Simulation summary

Formula & Symmetry & Case & Functional & Remark & Result \\
\hline
alpha-aluminum oxide & R$\bar{3}$c & Zn-C pair (Zn$_{Al}$–C$_{O}$), charge 0, spin 1/2, about C1 symmetry, nucleus: O with 4 Al at 1.83 to 1.98 Å, 2.5 Å from the atom with the most spin & r2SCAN on HSE06 geometries & this charge is never the stable one & electric quadrupole interaction constant eQV_zz/h of O-17 2.54 MHz; Voronoi spin population of the atom 0.056 electrons \\
gas-phase dissociation Y(NH2)(NMe2)2 → Y(NH2)(NMe2) + NMe2 & - & - & r2SCAN-D4//ωB97X-D3(BJ) & not checked against measurements & ΔE$_{diss}$(0 K) 3.33 eV \\